DFT results

crystal	system	functional	remark	result
aqueous cleavage of the Ga-O bond of Ga(OH)2(H2O)-OIn(OH)2(H2O) (a cluster model of an oxide of In, Ga, Zn or Sn, such as IGZO or ITO) by HF2⁻	3 additional explicit water molecules, 1 M etchant, pathway in which the metal first binds the incoming group	LC-ωPBE-D3(BJ)/SMD//B3LYP-D4	this method missed its lab check; includes the metal's uptake of water; the metal may hold too few waters; forms with a further bridge, which can be much lower, were left out	Gibbs energy of the first intermediate relative to the separated reactants (with the bond whole and a new group other than water on the metal, 25 °C) -45.4 kJ/mol; Gibbs energy of the second transition state relative to the separated reactants (Ga-F forms, 25 °C) -32.7 kJ/mol; Gibbs energy of the second intermediate relative to the separated reactants (with the bond whole and a new group other than water on the metal, 25 °C) -55.9 kJ/mol; Gibbs energy of the product complex relative to the separated reactants (25 °C) -39.6 kJ/mol
the aqueous cleavage of the Si-As bond of SiF3-AsH2 (a cluster model of arsenic-doped silicon) by F⁻	3 further explicit waters, etchant at 1 mol/L, associative path	ωB97M-V/C-PCM//B3LYP-D4	this method missed its lab check	Gibbs energy of the first intermediate relative to the separated reactants (adduct, 25 °C) -28.3 kJ/mol; Gibbs energy of the second transition state relative to the separated reactants (Si-O forms, 25 °C) -12.0 kJ/mol; Gibbs energy of the second intermediate relative to the separated reactants (adduct, 25 °C) -21.6 kJ/mol; Gibbs energy of the third transition state relative to the separated reactants (Si-As breaks and 2 H transfers, 25 °C) 13.3 kJ/mol; Gibbs energy of the product complex relative to the separated reactants (25 °C) -111.3 kJ/mol